{"compound": "O2Ti-II", "system": "(010) face, 5.5 Å thick", "method": "PBE", "remark": "doubtful: it includes the strain energy of another functional's geometry", "specific surface energy [J/m^2]": 0.76, "measured": "O2Ti (rutile, P42/mnm): mean surface energy 2.2 J/m² (anhydrous surface)"}
{"compound": "Mo3WSi8", "space_group": "Immm", "system": "(010) surface, 11.8 Å film", "method": "r²SCAN", "remark": "doubtful: it includes the strain energy of another functional's geometry", "specific surface energy [J/m^2]": 2.46}
{"compound": "AlGa4Sb5", "space_group": "Imm2", "system": "(100) face, 8.8 Å thick", "method": "PBE", "specific surface energy [J/m^2]": 0.47}
{"compound": "B1 AlN", "system": "(001) face, 10.1 Å thick", "method": "MACE-MPA-0+D3(BJ) (machine-learned potential)", "specific surface energy [J/m^2]": 1.93}
{"compound": "Mg5O6Zn", "space_group": "Cmmm", "system": "(010) face, 12.7 Å thick", "method": "MACE-MPA-0+D3(BJ) (machine-learned potential)", "specific surface energy [J/m^2]": 1.17}
{"compound": "6R-CaSi2", "space_group": "R-3m", "system": "(11-20) surface, 7.8 Å film", "method": "r²SCAN", "remark": "doubtful: it includes the strain energy of another functional's geometry", "specific surface energy [J/m^2]": 0.99}
{"compound": "NiPdSi2", "space_group": "P21/m", "system": "(010) face, 3.4 Å thick", "method": "r²SCAN", "remark": "doubtful: it includes the strain energy of another functional's geometry", "specific surface energy [J/m^2]": 1.54}
{"compound": "In2GaP2As", "space_group": "Imm2", "system": "(010) surface, 6.1 Å film", "method": "PET-OMat-S (machine-learned potential)", "specific surface energy [J/m^2]": 0.63}
{"compound": "B2NbW", "space_group": "Amm2", "system": "(010) face, 6.4 Å thick", "method": "LDA", "specific surface energy [J/m^2]": 4.28}
{"compound": "BiPd", "space_group": "P63/mmc", "system": "(10-10) face, 11.2 Å thick", "method": "PBE", "specific surface energy [J/m^2]": 0.64}
{"compound": "cubic GaMo4S8", "system": "(001) face, 9.7 Å thick", "method": "AM05", "remark": "doubtful: it includes the strain energy of another functional's geometry", "specific surface energy [J/m^2]": 0.50}
{"compound": "CGeSiSn", "space_group": "P3m1", "system": "(11-20) face, 5.6 Å thick", "method": "MACE-MPA-0 (machine-learned potential)", "specific surface energy [J/m^2]": 0.97}
{"compound": "zinc-blende CTi", "system": "(110) face, 6.7 Å thick", "method": "r²SCAN", "remark": "doubtful: it includes the strain energy of another functional's geometry", "specific surface energy [J/m^2]": 2.09, "measured": "CTi (Fm-3m): mean surface energy 1.19 J/m² (face)"}
{"compound": "N2SiZn", "space_group": "R3m", "system": "(11-20) face, 4.6 Å thick", "method": "PBE", "specific surface energy [J/m^2]": 1.27}
{"compound": "WC-type MoN", "system": "(11-20) face, 7.2 Å thick", "method": "PET-OMat-S (machine-learned potential)", "specific surface energy [J/m^2]": 1.73}
{"compound": "Cu2HfP2", "space_group": "P-3m1", "system": "(10-11) surface, 8.6 Å film", "method": "r²SCAN", "remark": "doubtful: it includes the strain energy of another functional's geometry", "specific surface energy [J/m^2]": 1.82}
{"compound": "Al4CuRu", "space_group": "R-3m", "system": "(11-20) face, 4.1 Å thick", "method": "PBEsol", "specific surface energy [J/m^2]": 1.53}
{"compound": "AsGa", "space_group": "R-3m", "system": "(0001) face, 13.3 Å thick", "method": "r²SCAN", "specific surface energy [J/m^2]": 1.32, "measured": "AsGa (zinc-blende, F-43m): surface energy 0.86 J/m² ((110) face)"}
{"compound": "AsIn2Sb", "space_group": "P3m1", "system": "(11-20) face, 6.7 Å thick", "method": "PBEsol", "specific surface energy [J/m^2]": 0.43}
{"compound": "Ge3S2SeSn3Te3", "space_group": "Cm", "system": "(010) face, 18.6 Å thick", "method": "PBE", "remark": "doubtful: it includes the strain energy of another functional's geometry", "specific surface energy [J/m^2]": 0.21}
{"compound": "B1 GaN", "system": "(001) face, 10.7 Å thick", "method": "PET-OMat-S (machine-learned potential)", "specific surface energy [J/m^2]": 0.78}
{"compound": "MoN2W", "space_group": "P3m1", "system": "(11-20) face, 8.7 Å thick", "method": "SevenNet-0 (machine-learned potential)", "specific surface energy [J/m^2]": 1.05}
{"compound": "HfO4Ti", "space_group": "P21", "system": "(001) face, 5.0 Å thick", "method": "MACE-MPA-0 (machine-learned potential)", "specific surface energy [J/m^2]": 2.13}
{"compound": "CaO6SrTi2", "space_group": "I-42m", "system": "(100) face, 8.2 Å thick", "method": "PBE", "specific surface energy [J/m^2]": 0.88}
{"compound": "InN5Sc4", "space_group": "C2/m", "system": "(100) face, 18.4 Å thick", "method": "r²SCAN", "specific surface energy [J/m^2]": 3.44}
{"compound": "FeNiPt2", "space_group": "P4/mmm", "system": "(110) face, 3.8 Å thick", "method": "LDA", "remark": "doubtful: it includes the strain energy of another functional's geometry", "specific surface energy [J/m^2]": 2.86}
{"compound": "N2NbTi", "space_group": "I41/amd", "system": "(001) face, 6.4 Å thick", "method": "PBE", "remark": "doubtful: it includes the strain energy of another functional's geometry", "specific surface energy [J/m^2]": 1.33}
{"compound": "Ga3P2As", "space_group": "Cm", "system": "(010) surface, 11.7 Å film", "method": "PBE+D3(BJ)", "remark": "doubtful: it includes the strain energy of another functional's geometry", "specific surface energy [J/m^2]": 0.91}
{"compound": "wurtzite InP", "space_group": "P63mc", "system": "(11-20) face, 4.1 Å thick", "method": "CHGNet 0.3.0+D3(BJ) (machine-learned potential)", "specific surface energy [J/m^2]": 0.39, "measured": "InP (F-43m): surface energy 0.86 J/m² ((110) face, fracture surface energy)"}
{"compound": "CoMnSb2V2", "space_group": "R3m", "system": "(11-20) face, 4.1 Å thick", "method": "PET-OMat-S (machine-learned potential)", "specific surface energy [J/m^2]": 1.36}
{"compound": "Al5Mo", "space_group": "P6322", "system": "(10-10) face, 8.5 Å thick", "method": "r²SCAN", "specific surface energy [J/m^2]": 2.09}
{"compound": "HfZrSe4", "space_group": "P21/m", "system": "(010) surface, 4.0 Å film", "method": "PBEsol", "remark": "doubtful: it includes the strain energy of another functional's geometry", "specific surface energy [J/m^2]": 0.48}